First-principles data

r²SCAN+rVV10 run on fluorinated monoclinic HfO2(-111) with a surface F density of 18.3 × 10¹⁴ cm⁻², surface Hf atom (bonded to 3 O and 4 F, and to O of the adsorbate; 2.1 Å below the adsorbate-free surface's top heavy atom) beside intact adsorbed hexafluoroacetylacetone (enol), adsorbed at a surface density of 0.76 × 10¹⁴ per cm² (remark: the surface is metastable, as it has a lower form; a bond of the surface opens) finished: shortest Hf–O bond = 1.95 Å, largest bonded Hf–O distance = 2.29 Å, shortest Hf–F bond = 2.05 Å, largest bonded Hf–F distance = 2.43 Å, Hf–O(ads) bond length = 2.29 Å